First-principles data

monoclinic CdSnBr$_{4}$ (C2/m, No. 12) by rev-vdW-DF2 → cell volume per atom 31.7 Å³ per atom
cubic Cd$_{2}$Ge (Fm$\bar{3}$m, No. 225) by GGA-PBEsol → cell volume per atom 22.6 Å³ per atom
cubic perovskite strontium ferrate(IV) (Pm$\bar{3}$m, No. 221), spins alternating (110) planes by GGA-PBE → cell volume per atom 11.5 Å³ per atom
rhombohedral ZrSiC$_{2}$ (R3m, No. 160), +1.6% uniaxial strain along [0001] by GGA-PBE → cell volume per atom 13.5 Å³ per atom